monoclinic ZrO2, Ca substituting for Zr adjacent to Ta substituting for Zr, charge 0, spin 1/2, about C1 symmetry, nucleus: Zr with 7 O at 2.04 to 2.27 Å, 2.13 Å from the atom with the most spin
functional: hybrid DFT (HSE06)
remark: this charge is never the stable one; the isotropic part is numerically unsure by about 3 MHz; the isotropic part lacks core polarization
⁹¹Zr isotropic hyperfine coupling constant: 11.9 MHz

interstitial oxygen close to the interface of m-HfO2(001) with amorphous SiO2, 6.3 Å into the monoclinic HfO2 from interface 1, bonded to 3 Hf + 1 O at charge +2, bonded to 3 Hf at charge -2
functional: HISS
remark: one site in one model; a metastable level in HSE06; the defect moves or rebonds away from this site; its depth differs with its charge; the same calculation in HSE06 missed its lab check
(-1/-2) charge transition level above the VBM of monoclinic HfO2: 2.46 eV

monoclinic (P21/c) ZrO2 with Sr on 3.12% of the cation sites and Nb on 6.25% of the cation sites, stress-free, one quasi-random Zr29Nb2SrO64 cell
functional: r2SCAN+rVV10
average Born effective charge of Nb: 6.29 e
average Born effective charge of Zr: 5.33 e
average Born effective charge of Sr: 2.61 e
average Born effective charge of O: -2.65 e

sinoite (Si2N2O), F substituting for O adjacent to P substituting for Si, charge +1, spin 1/2, about C1 symmetry, nucleus: Si with 1 O at 1.61 Å and 3 N at 1.71 to 1.76 Å, 3.07 Å from the atom with the most spin
functional: DD-PBE0 on HSE06 geometries
remark: the isotropic part lacks core polarization
Si-29 contact hyperfine constant: -9.88 MHz
anisotropic part b of the silicon-29 hyperfine interaction (where A∥ = a + 2b): -1.22 MHz